Simulation summary

At the r²SCAN+rVV10 level, a bilayer of α-In2Se3-type In2Te3 (fourfold side up) on α-In2Se3-type In2Te3 (fourfold side down) midway between AbBcA BcAaB and AbBcA CaBbC stacking (sites lettered from the bottom, anions in capitals) (remark: not checked against measurements; a layer's own planes slip at some shifts, so it may keep its form only by symmetry) shows an energy relative to AbBcA BcAaB stacking of 33.98 meV per unit cell and an interlayer spacing between the facing atomic planes of 3.388 Å.